Calculated properties

At the MACE-MPA-0+D3(BJ) (machine-learned potential) level, MgHfIrIn in F-43m shows a highest Γ-point phonon frequency of the simulation cell of 313.6 1/cm.